DFT results

surface reaction HCOOH* → CHOH* + O* over Ir(211) in the presence of 1.6 adsorbed acac groups per nm², 1.82 nm² cell, acac: acetylacetonate / harmonic transition-state theory on rev-vdW-DF2 (remark: this method missed its lab check on clean surfaces' barriers; the layer has a lower arrangement that the search missed; counts from the reactant's rearranged layer; the top may be too high, as its layer is in a higher form than the reactant's; the search may have missed a lower arrangement of the layer) / base-10 logarithm of the per-site reverse rate constant in s⁻¹ at 300 °C and unit coverages 0.1
Rh(chd)(ads) → Rh(cyclo[CH2CHCHCHCHCH])(ads) + H(ads) on Rh(211), chd: 1,3-cyclohexadiene / harmonic transition-state theory on rev-vdW-DF2 (remark: this method missed its lab check on barriers; an adsorbate's ring lies on the surface, and has nearly left its metal) / base-10 logarithm of the per-site reverse rate constant in s⁻¹ at 300 °C and unit coverages 6.5
N2O* → NO* + N* step on ruthenium(0001) carrying 3.1 preadsorbed N,N'-dimethylacetamidinate (Me-amd) ligands per nm², 1.59 nm² cell, Me-amd: N,N'-dimethylacetamidinate / harmonic transition-state theory on RPBE//rev-vdW-DF2 (remark: the layer rearranges into a higher form than its reference, and a lower one may exist) / base-10 logarithm of the per-site reverse rate constant in s⁻¹ at 300 °C and unit coverages -6.1
H transfer from adsorbed SiH3CH3 to the surface, leaving adsorbed SiH2CH3, on Si-terminated C54-TiSi2(111) already bearing 1.7 C6H6 per square nanometer, surface cell area 1.82 nm² / harmonic transition-state theory on optB88-vdW//rev-vdW-DF2 (remark: the same calculation in rev-vdW-DF2 missed its lab check on clean surfaces' barriers) / base-10 logarithm of the per-site reverse rate constant in s⁻¹ at 300 °C and unit coverages 9.3
the reaction SiHCl3* → SiHCl2* + Cl* on Ru/Si-terminated CsCl-type RuSi(110) precovered with 16.5 Ru per nm², 0.97 nm² cell / harmonic transition-state theory on rev-vdW-DF2 (remark: this method missed its lab check on clean surfaces' barriers; the surface itself rearranges; the program warned about an electronic state; an adsorbed state may be short-lived; the saddle is mainly another motion than the bond's breaking; further bonds break past the saddle) / base-10 logarithm of the per-site reverse rate constant in s⁻¹ at 300 °C and unit coverages -10.7
surface reaction SiH4* → SiH3* + H* over Mo(321) in the presence of 1.8 adsorbed acac groups per nm², 1.67 nm² cell, acac: acetylacetonate / harmonic transition-state theory on r2SCAN+rVV10//rev-vdW-DF2 (remark: the same calculation in rev-vdW-DF2 missed its lab check on clean surfaces' barriers; the layer has a lower arrangement that the search missed) / base-10 logarithm of the per-site reverse rate constant in s⁻¹ at 300 °C and unit coverages -5.5 / log₁₀ of the reaction probability per gas-surface collision at 300 °C, without blocking by the layer 0.0
the reaction SiH2Cl2* → SiH2Cl* + Cl* on Si-terminated TaSi2(10-12) precovered with 6.5 I per nm², 1.53 nm² cell / harmonic transition-state theory on optB88-vdW//rev-vdW-DF2 (remark: the same calculation in rev-vdW-DF2 missed its lab check on clean surfaces' barriers; the surface itself rearranges; an adsorbed state may be short-lived; the layer rearranges into a higher form than its reference, and a lower one may exist; the search may have missed a lower arrangement of the layer) / base-10 logarithm of the per-site reverse rate constant in s⁻¹ at 300 °C and unit coverages 7.3
surface reaction CH2CHCHC_ads → CHCHCHC_ads + H_ads on NiSi(010) terminated by both Ni and Si atoms (axis convention b < a < c) / harmonic transition-state theory on optB88-vdW//rev-vdW-DF2 (remark: the same calculation in rev-vdW-DF2 missed its lab check on barriers; the surface itself rearranges) / base-10 logarithm of the per-site reverse rate constant in s⁻¹ at 300 °C and unit coverages 5.1
AlH(CH3)2* → Al(CH3)2* + H* on NiAl(110) (Al/Ni-terminated) with 2.4 nm⁻² of preadsorbed acetylacetonate, 1.64 nm² cell, acac: acetylacetonate / harmonic transition-state theory on optB88-vdW//rev-vdW-DF2 (remark: the same calculation in rev-vdW-DF2 missed its lab check on clean surfaces' barriers; the layer rearranges into a lower form than its reference) / base-10 logarithm of the per-site reverse rate constant in s⁻¹ at 300 °C and unit coverages 8.1
reaction Si2H6* + Cl* → SiH3SiH2* + HCl* on Si-terminated PtSi(011) (axes b < a < c) precovered with 6.3 Cl per nm², surface cell area 1.58 nm² / harmonic transition-state theory on r2SCAN+rVV10//rev-vdW-DF2 (remark: the same calculation in rev-vdW-DF2 missed its lab check on clean surfaces' barriers; the barrier may be too high, as the path starts above the reactants' lowest state; the surface itself rearranges; the layer rearranges into a higher form than its reference, and a lower one may exist) / base-10 logarithm of the per-site reverse rate constant in s⁻¹ at 300 °C and unit coverages -0.7
reaction Rh(acac)3* → Rh(CH3C(O)CC(CH3)O)(acac)2* + H* on Al/Rh-terminated RhAl(110), acac: acetylacetonate / harmonic transition-state theory on RPBE//rev-vdW-DF2 (remark: the surface itself rearranges; close to its periodic image, so may depend on the cell's size; the barrier may be far too high, as the path may not begin at the reactant's lowest pose) / base-10 logarithm of the per-site reverse rate constant in s⁻¹ at 300 °C and unit coverages -8.6
surface step AlH3F* + RuF4* → RuHF4* + AlH2F* on the Al/Ru-terminated (110) face of RuAl / harmonic transition-state theory on r2SCAN+rVV10//rev-vdW-DF2 (remark: the same calculation in rev-vdW-DF2 missed its lab check on barriers; the path may rise further; only an estimate, as no saddle converged; the slab's lower magnetic state isn't used; further bonds break past the saddle) / base-10 logarithm of the per-site reverse rate constant in s⁻¹ at 300 °C and unit coverages 9.0